Calculated properties

According to HSE06, the Sc-Si pair (ScHf–SiHf) in ferroelectric orthorhombic HfO2 (charge 0, spin 1/2, about C1 symmetry, nucleus: Hf with 7 O at 2.05 to 2.37 Å, 3.57 Å from the atom with the most spin) (remark: a lower, rearranged state exists; the electron may be partly the host's own; the isotropic part lacks core polarization) has a principal ¹⁷⁷Hf hyperfine value (smallest in size) of -3.82 MHz, a principal ¹⁷⁷Hf hyperfine value (middle in size) of -4.10 MHz and a principal ¹⁷⁷Hf hyperfine value (largest in size) of -4.30 MHz.